DFT results

We ran PBE on a (110) slab of Fe (ca. 8 Å thick) and found that its calculated bandgap energy is 0.00 eV. When Ga substituting for Sn in TaSnS3Se [Pm] (1 in 4) is calculated with vdW-DF-C09, the electronic density of states near the Fermi level (within about 0.4 eV) is 0.299 states/eV per atom. When beta-Ga2Se3(010) (11.7-Å-thick slab) is calculated with PBE0@PBE, the calculated bandgap energy is 2.90 eV. Experimentally, bulk Ga2Se3 (β, Cc) has a band gap of 2.04 eV (77 K, indirect, electroabsorption). We ran r2SCAN on an indium-on-magnesium substitution (In_Mg) in magnesium zinc oxide MgZnO2 [P3m1, no. 156] (site fraction 1/9) and found that its lattice parameter a is 3.286 Å, its lattice constant c is 5.179 Å, its average bond length at the dopant site (4 nearest neighbors) is 2.094 Å and its relative change in volume per atom is 2.528 %. We ran HSE06@PBE on MoSSe3W [P3m1, no. 156] and found that its calculated largest spacing between adjacent energy levels near the Fermi level is 1.304 eV and its calculated energy gap between occupied and unoccupied states is 1.304 eV. We ran r2SCAN on cubic Br6K2Pt(111) (6.1-Å-thick slab) and found that its surface formation energy is 0.08 J m-2. When the (110) surface of Ni2GaAl [Fm-3m] (4.1 Å film) is calculated with PBEsol, the surface formation energy is 1.64 J m-2. When CV2 [P-3m1, no. 164] is calculated with PBEsol, the ΔEf is -0.50 eV per atom. Experiment gives CV2 (β, hexagonal, P63/mmc) a formation enthalpy of -147.4 kJ/mol (298 K). When PdNiBi2 [P-3m1] is calculated with PET-OMat-S (machine-learned potential) (remark: without LO-TO splitting), the ω_max(Γ) is 198 cm⁻¹. When Al6As5P [P31m, no. 157] is calculated with RPBE (remark: doubtful), the electron effective mass is 0.32 mₑ. When a two-dimensional crystal of cerium telluride CeTe3 [Cmcm, no. 63] (1 ML) is calculated with PBE+D3(BJ), the electron work function is 4.58 eV. We ran PET-OMAD-S (machine-learned potential) on the (001) surface of TaSi2 [I4/mmm] (4.1 Å film) and found that its surface formation energy is 2.07 J m-2. We ran PBE on a neutral vacancy on the gallium sublattice (V_Ga) (site 4 of 4) in indium gallium nitride InGa4N5 [R3m, no. 160] (30-atom supercell) and found that its net μ_spin per cell is 2.998 μB and its maximum local spin moment is 0.475 μB. When the (10-10) surface of MgS [P63mc] (3.5 Å film) is calculated with PBE0@PBE, the VBM depth below vacuum is 7.28 eV. When a (100)-oriented surface of vanadium cobalt nickel silicide VCo2NiSi2 [Pmn2_1, no. 31] (3.6-Å-thick slab) is calculated with PBE, the surface formation energy is 2.17 J m-2. We ran PBEsol on the strontium cadmium arsenide SrCd2As2 [P-3m1, no. 164] and found that its calculated bandgap energy is 0.19 eV.